DFT results

formula	symmetry	case	theory	result
BaZrF6	No. 225	-	GGA-PBEsol	median energy of optical excitations 11.56 eV
K3SeF	No. 221	-	SCAN	effective mass of electrons 0.31 mₑ
Rb2Cd2AsBi	No. 99	-	PET-MAD-S 1.6 (machine-learned potential)	modulus of rigidity (Hill average) 13.19 GPa; E_VRH 32.92 GPa; elastic constant C11 47.41 GPa; elastic constant C12 8.72 GPa; elastic constant C13 13.25 GPa; elastic constant C33 32.25 GPa
Pb4SnSe3Te2	R-3m	-	r2SCAN+rVV10	volume 30.5 Å³/atom
Ca2WSeO8	No. 13	+0.75% [100] uniaxial strain	HSE06	lattice parameter a 5.205 Å; cell parameter along the b axis 11.51 Å; unit-cell edge length c 5.184 Å; ρ 5.035 g/cm^3; mean nearest-neighbour distance 1.836 Å; smallest first-neighbour distance of oxygen 1.647 Å
antifluorite Li2Se	Fm-3m	-	MACE-MPA-0 (machine-learned potential)	longitudinal sound velocity v_l (polycrystalline) 5.083 km/s; polycrystalline shear wave velocity 3.117 km/s; θ_D from elastic constants 387.6 K
HfTi3P2	I4mm	-	HSE06	volume 15.3 Å³/atom
LaCdIn	P63mc	-	r²SCAN	ρ 7.204 g/cm^3; mean nearest-neighbour distance 3.059 Å; lattice parameter a 4.963 Å; unit-cell edge length c 7.911 Å; average distance from the Cd site to its 10 nearest neighbors 3.308 Å